[HSE06] 3C-SiC in F-43m, #216, Be incorporated on the Si sublattice (Be_Si), 3C polytype, charge -1, spin 1/2, about C3v symmetry, nucleus: Be with 3 C at 1.82 to 1.83 Å, part of the defect, 2.3 Å from the atom with the most spin: principal ⁹Be hyperfine coupling smallest in magnitude = -0.16 MHz, ⁹Be hyperfine eigenvalue with the intermediate magnitude = 4.10 MHz, ⁹Be hyperfine eigenvalue with the largest magnitude = 4.10 MHz
[r²SCAN ΔSCF on r²SCAN+rVV10 geometries] bare β-Si3N4(0001), F atom (in C5HF6O2; bonded to C; one of 6 alike) of reacted hexafluoroacetylacetone (enol) (split into C5HF6O2 (on N and Si) and H (on N)), coverage 0.67 per nm² (remark: not checked against measurements; the surface is metastable, as it has a lower form; other products may be lower): F 1s binding energy shift with respect to F bonded to C in Hhfac vapor, average of 6 like atoms = -1.41 eV, initial-state part of the F 1s shift (relative to F bonded to C in gaseous Hhfac, a mean over 6 such atoms) = -0.33 eV, final-state (screening) part of the F 1s shift (relative to F bonded to C in gaseous Hhfac, a mean over 6 such atoms) = -1.08 eV